DFT results

compound & space group & case & theory & result \\
\hline
SnPt₂TiSr & I4̄m2, No. 119 & - & rVV10 & average DOS within approximately ±0.2 eV of the Fermi level 0.754 states/eV per atom \\
AlNb₂ & I4/mmm, No. 139 & cell parameters taken from Nb₂In & r2SCAN-L & average DOS within approximately ±0.2 eV of the Fermi level 1.050 states/eV per atom; average band velocity magnitude at EF 2.844 10⁵ m/s \\
IrIn6 & P4/mmm & +3% biaxial strain in the (110) plane, other dimensions held & HISS & average DOS within approximately ±0.2 eV of the Fermi level 0.414 states/eV per atom; ΔE vs. the undeformed cell 16.42 meV/atom; average in-plane stress (tensile positive) 3.211 GPa \\
Co2Zn2Ge & P-3m1 & - & GGA-PBEsol & average DOS within approximately ±0.2 eV of the Fermi level 0.615 states/eV per atom \\